DFT results

Compound, Space group, Case, Method, Remark, Result, experiment
Ag3PS4, Pmn21, -, "the study of doping limits (r2SCAN, against HSE06's band edges)", -, E_CBM − E_pin for n-type doping 1.014 eV, -
Lu₂Mo₃O₁₂, Pbcn, -, DFT-HSE06, -, calculated E_gap 5.61 eV, -
TeSeO₄, Ima2, As(Se), "r2SCAN, against HSE06's band edges", -, ionisation energy of the defect's deepest level with respect to the closer band edge 1.00 eV; defect acceptor level above the valence band edge 1.00 eV, -
MnPt₄(121) surface, I4/m, -, RPBE, -, energy of hydrogen adsorption with the revised Perdew–Burke–Ernzerhof (RPBE) functional -0.40 eV; E_ads of OH (RPBE) 0.47 eV; RPBE-calculated ΔE_ads(H) − ΔE_ads(OH) -0.87 eV, -
Mg₂Ir₅GaB₂, P4/mbm, -, DFT-r2SCAN, -, modulus of rigidity 120 GPa; Young's modulus 309 GPa, -
LaCu₅Sn(103) surface, Pnma, -, DFT-r2SCAN, -, work function φ 3.57 eV, -
Ba₂Cu₅Si₄, C2/m, -, DFT-r2SCAN, -, D_calc 5.42 g/cm^3; ΔE vs. competing phases 56 meV atom⁻¹; cohesive energy per atom 4.11 eV/atom; total density of states (TDOS) at EF 0.31 per eV per atom, -
HfTaN2, Pbcm, -, OFR2, -, enthalpy of formation -1.53 eV/atom, -
Ba₃PtZn₂, Pnma, "Vac(Pt)⁰, Pt-rich", DFT-r2SCAN, -, formation energy E_f 2.23 eV, -
Pb₃Ge(210) surface, P4̄m2, -, r2SCAN+rVV10, -, surface energy γ 0.35 J m⁻², -
CaMnSi2O6, C2/c, -, r2SCAN+U, -, enthalpy of formation -3.04 eV/atom, "formation enthalpy -2947.2 kJ/mol (clinopyroxene, 298 K)"
Cu₁₆Zn₇MnSn₈S₃₂, I4̄, -, DFT-r2SCAN, -, enthalpy of formation -0.58 eV/atom, -
BeSiAsP, Cc, -, DFT-r2SCAN, -, volume per atom 17.8 Å^3/atom, -
Ca3TeO6, P21/c, (001) surface, DFT-r2SCAN, -, surface energy γ 1.28 J m⁻², -
GdGa6, P4/nbm, -, DFT-r2SCAN, -, D_calc 7.17 g/cm^3; ΔE vs. competing phases -17 meV atom⁻¹; cohesive energy per atom 3.35 eV/atom; total density of states (TDOS) at EF 0.14 per eV per atom, -
Sr₂Sc₂O₅, Ima2, -, DFT-HSE06, -, calculated E_gap 4.73 eV, -
LaBi₃Te₆, R3m, -, G0W0 with spin-orbit coupling, -, calculated E_gap 0.28 eV, -
ZrVW(010) surface, Imma, -, DFT-r2SCAN, -, work function φ 3.82 eV, -
CaAl₂S₄, Fddd, -, DFT-HSE06, -, total magnetic moment per atom 0.00 μB per atom, -
Nb₅Mo₅Si₆, Cm, -, DFT-r2SCAN, -, average energy of a set of vacancies 2.07 eV, -
Sr₅W₃O₁₄, Cc, -, "py-sc-fermi, on r2SCAN's energies with HSE06's band edges", or more, log₁₀ of the number of donor atoms incorporated in the lattice per cubic centimeter 20.9, -
2H-MoSe₂, -, -, rev-vdW-DF2, -, calculated E_gap 0.81 eV, "band gap 1.1 eV (2H, bulk, indirect)"
Sr₂Rh₃Ge(202̄5) surface, R3̄m, -, DFT-r2SCAN, -, work function φ 2.88 eV, -
Ca2Cu4GaSi3, P4mm, -, DFT-r2SCAN, -, D_calc 4.94 g/cm^3; ΔE vs. competing phases 11 meV atom⁻¹; cohesive energy per atom 4.06 eV/atom; total density of states (TDOS) at EF 0.36 per eV per atom, -